Computed values

OH-terminated α-quartz SiO2(0001) (geminal silanols, 9.7 OH/nm²), etch step (*O)SiF3 + HBr(g) → *OH + SiBrF3(g) (HBr breaking the last Si-O back bond; once the site has reacted with 1 HF), computational cell spanning 1.44 nm² in the surface plane
functional: r2SCAN+rVV10
product O-H bond length (new bond): 0.98 Å